Simulation summary

bixbyite In2O3, In-site Zn (Zn_In), charge +1, spin 1, on the In site with 6 O at a mean 2.19 Å, about C2 symmetry, nucleus: In with 6 O at 2.12 to 2.27 Å, 2.27 Å from the atom with the most spin, mean of 2 alike | HSE06 (remark: a lower, rearranged state exists; the isotropic part lacks core polarization) | ¹¹⁵In hyperfine A-tensor eigenvalue with the smallest absolute value -24.9 MHz | intermediate-magnitude principal value of the ¹¹⁵In hyperfine tensor -25.9 MHz | ¹¹⁵In HFC tensor principal value of greatest magnitude -28.6 MHz
InGaZnO4 (P2/m, monoclinic), F-F pair (F_i–F_i), Ga and Zn ordered in rows, charge -1, spin 1/2, about Cs symmetry, nucleus: In with 6 O at 2.15 to 2.24 Å, 4.58 Å from the atom with the most spin, mean of 2 alike | HSE06 (remark: this charge is never the stable one; the isotropic part lacks core polarization) | ¹¹⁵In hyperfine A-tensor eigenvalue with the smallest absolute value -8.01 MHz | intermediate-magnitude principal value of the ¹¹⁵In hyperfine tensor -13.2 MHz | ¹¹⁵In HFC tensor principal value of greatest magnitude -13.4 MHz